Q: What does DFT-r2SCAN give for a (101) slab of orthorhombic rhodium boride (Rh3B) (space group Pnma, orthorhombic)?
A: The work function is 4.85 eV.

Task: estimate the DFT-r2SCAN result for a (10-12) slab of Nb2GeC MAX phase (space group P6_3/mmc, hexagonal).
Answer: work function 3.65 eV

Task: estimate the DFT-r2SCAN result for a (110) slab of cubic HfNi4Au intermetallic (space group F-43m, cubic) (spin polarization neglected).
Answer: work function 4.31 eV

Task: estimate the DFT-r2SCAN result for a (013) slab of orthorhombic ruthenium iridium oxide (RuIr3O8) (space group Immm, orthorhombic).
Answer: work function 5.69 eV

Q: What does DFT-r2SCAN give for the (130) surface of YGe2 (space group Cmcm)?
A: The work function is 3.80 eV.

Task: estimate the DFT-r2SCAN result for the (10-12) surface of SrZnGe (space group P63/mmc).
Answer: work function 3.46 eV

Q: What does r2SCAN+rVV10 give for a (210) slab of antiperovskite AlY3C?
A: The work function is 3.07 eV.

Q: What does RPBE give for a (10-11) slab of hexagonal praseodymium nickel boride (PrNi4B) (space group P6/mmm, hexagonal) (spin polarization neglected)?
A: The work function is 3.37 eV.

Task: estimate the DFT-r2SCAN result for the (010) surface of Pd7Au5 (space group C2/m).
Answer: work function 5.18 eV

Task: estimate the DFT-r2SCAN result for the (041) surface of TiPtZn2 (space group Cmcm).
Answer: work function 4.21 eV

Q: What does DFT-r2SCAN give for a (30-31) slab of hexagonal SrAu5 intermetallic (space group P6/mmm, hexagonal)?
A: The work function is 3.99 eV.

Q: What does DFT-r2SCAN give for a (130) slab of orthorhombic actinium hafnium nitride (AcHf4N6) (space group Cmcm, orthorhombic)?
A: The work function is 1.67 eV.